DFT results

- Ta2O5 [Pbam]: GGA-PBEsol mean electron mass 0.69 m_e
- intermetallic TaTiNb5Pd [Immm], -2.4% uniaxial strain along [100]: r²SCAN density of states within about 0.2 eV of the Fermi level 1.219 states/eV per atom, energy relative to the unstrained cell 3.493 meV/atom, uniaxial stress, positive in tension -2.849 GPa
- HfFeNi6 [P4/mmm], +2% uniaxial strain along [001]: LDA (VWN) calculated band gap 0.00 eV
- intermetallic Fe3Au8 [C2/m]: GGA-PBEsol bulk modulus 171 GPa
- manganese cobalt carbide MnCoC2 [Amm2], at 6 GPa: HSE density of states within about 0.4 eV of the Fermi level 0.114 states/eV per atom, shear modulus (Hill average) 117.8 GPa, Young's modulus (Hill average) 312.1 GPa, Poisson's ratio (Hill average) 0.324, longitudinal speed of sound in a polycrystal 8.171 km/s, transverse speed of sound in a polycrystal 4.168 km/s
- intermetallic Ru2RhNi2Ga5 [R-3m], -1% uniaxial strain along [0001]: PBEsol+DMFT calculated band gap 0.00 eV
- MnS6F2 [C2/m], spins alternating (110) planes: r2SCAN+rVV10 density 2.892 g/cm³, mean distance to the nearest neighbour 2.081 Å
- Bi2CN2O2 [P-3m1]: evGW0@r2SCAN onset of strong absorption (10 per μm) 3.352 eV, reflectance at 589 nm 18.96 %, refractive index at 589 nm 2.542, extinction coefficient at 589 nm 0.000, refractive index at 193 nm 2.554, extinction coefficient at 193 nm 2.089
- IrTe6Br3 [R-3c]: HSE06@PBE calculated band gap 1.57 eV
- AlBPSb [Pm], -1% biaxial strain in the (001) plane: r²SCAN lattice constant a 6.140 Å, lattice constant b 3.685 Å, lattice constant c 6.735 Å, density 4.153 g/cm³, mean distance to the nearest neighbour 2.168 Å, shortest distance from B to its first shell of neighbours 1.963 Å
- AlGa4NP4 [R3m], -3% biaxial strain in the (0001) plane: HSE lattice constant a 3.609 Å, lattice constant c 46.49 Å, density 4.215 g/cm³, mean distance to the nearest neighbour 2.200 Å, shortest distance from P to its first shell of neighbours 2.274 Å, longest distance from P to its first shell of neighbours 2.352 Å
- R-Nb2O5 [C2/m]: DD-r2SCANH calculated smallest direct gap 5.314 eV; vs lab value: Nb2O5 (orthorhombic, Pbam): band gap 3.5 eV
- Ga4Al3NP6 [R3m]: HSE calculated smallest direct gap 1.222 eV
- NaBaHfNbO6 [F-43m]: GGA-PBEsol (remark: doubtful) hole mass (harmonic mean over directions) 1.461 m_e
- intermetallic HfMnRhFe [P-42m]: GGA-PBEsol net moment 1.06 μB/atom
- Ta3V2Al6 [Cmmm]: GGA-PBEsol density of states within about 0.4 eV of the Fermi level 0.644 states/eV per atom